## W monomer on a monolayer of Au strained pseudomorphically to Ru(0001)
transition-state theory on RPBE with r²SCAN+rVV10's prefactor results
remark: not checked against measurements; a lower route may have been missed; a lower site may have been missed; the adatom is metastable, as it's lower once it enters or rearranges the surface; functionals disagree on its spin; the added element's arrangement is assumed
per-path rate constant for hopping in the lowest-barrier direction at 25 °C: 24000 s⁻¹
per-path rate constant for hopping in the lowest-barrier direction at 100 °C: 980000 s⁻¹
per-path rate constant for hopping in the lowest-barrier direction at 250 °C: 6.6e+07 s⁻¹
per-path rate constant for hopping in the lowest-barrier direction at 400 °C: 6.9e+08 s⁻¹

## lone W adatom on 1.5% biaxially compressed Cu(100)
transition-state theory on RPBE with r²SCAN+rVV10's prefactor results
remark: not checked against measurements; functionals disagree on its spin
per-path rate constant for hopping in the lowest-barrier direction at 25 °C: 45 s⁻¹
per-path rate constant for hopping in the lowest-barrier direction at 100 °C: 6500 s⁻¹
per-path rate constant for hopping in the lowest-barrier direction at 250 °C: 1.9e+06 s⁻¹
per-path rate constant for hopping in the lowest-barrier direction at 400 °C: 4.3e+07 s⁻¹

## lone Ir adatom on 1.5% biaxially compressed Mo(110)
transition-state theory on r²SCAN+rVV10 results
remark: not checked against measurements
per-path rate constant for hopping in the lowest-barrier direction at 25 °C: 0.022 s⁻¹
per-path rate constant for hopping in the lowest-barrier direction at 100 °C: 13 s⁻¹
per-path rate constant for hopping in the lowest-barrier direction at 250 °C: 19000 s⁻¹
per-path rate constant for hopping in the lowest-barrier direction at 400 °C: 1.1e+06 s⁻¹

## Cu monomer on a monolayer of Nb strained pseudomorphically to W(110)
transition-state theory on PBEsol with r²SCAN+rVV10's prefactor results
remark: not checked against measurements; the added element's arrangement is assumed
per-path rate constant for hopping in the lowest-barrier direction at 25 °C: 4.1e+07 s⁻¹
per-path rate constant for hopping in the lowest-barrier direction at 100 °C: 3.2e+08 s⁻¹
per-path rate constant for hopping in the lowest-barrier direction at 250 °C: 3.3e+09 s⁻¹
per-path rate constant for hopping in the lowest-barrier direction at 400 °C: 1.2e+10 s⁻¹

## Cu monomer on a monolayer of Ru strained pseudomorphically to Ta(110)
transition-state theory on RPBE results
remark: not checked against measurements; the clean slab's structure differs between functionals; the added element's arrangement is assumed; the prefactor is assumed, and may be tenfold off
per-path rate constant for hopping in the lowest-barrier direction at 25 °C: 1700 s⁻¹
per-path rate constant for hopping in the lowest-barrier direction at 100 °C: 180000 s⁻¹
per-path rate constant for hopping in the lowest-barrier direction at 250 °C: 3.9e+07 s⁻¹
per-path rate constant for hopping in the lowest-barrier direction at 400 °C: 8.3e+08 s⁻¹

## P monomer on Co(0001)
transition-state theory on RPBE results
remark: the same calculation in r2SCAN+rVV10 missed its lab check on barriers
per-path rate constant for hopping in the lowest-barrier direction at 25 °C: 2e+10 s⁻¹
per-path rate constant for hopping in the lowest-barrier direction at 100 °C: 5.9e+10 s⁻¹
per-path rate constant for hopping in the lowest-barrier direction at 250 °C: 2e+11 s⁻¹